Calculated properties

Formula; Symmetry; Functional; Remark; Result
InGa4NAs4; Cm; r²SCAN; -; formation enthalpy -0.31 eV atom⁻¹
SnCa₆SiNF; F4̄3m; HSEsol+SOC; doubtful: it includes the strain energy of another functional's geometry; Ca₆Sn₂NF–Ca₆Si₂NF mixing energy (Fm3̄m endmembers as reference) 5.668 meV/atom